Simulation summary

organosilicate glass (SiCOH) with CH3/Si = 1/3 (Si₃₀C₁₀O₅₅H₃₀ model), reaction Si-CH3 + HF → Si-F + CH4 of one molecule with one Si-CH3 bond, cleavage product of one typical scissile bond (1.84 Å), from attack at Si bearing 3 O and 1 C, leaving-group C attached to 3 H and 1 Si at 111°, 111° and 111° to the original bond | r2SCAN+rVV10 (remark: the glass is a bond-switching model) | distance from the attacked Si to the molecule's F: 1.58 Å